Simulation summary

When trigonal W2Cr2PN3 [P3m1, no. 156] is calculated with DFT-r2SCAN (remark: doubtful: it includes the strain energy of another functional's geometry), the WCrN2–WCrP2 mixing energy (P3m1 endmembers as reference) is 131.1 meV atom⁻¹. When WCrPN [P3m1] is calculated with DFT-PBEsol (remark: doubtful: it includes the strain energy of another functional's geometry), the WCrN2–WCrP2 mixing energy (P3m1 endmembers as reference) is 143.0 meV atom⁻¹.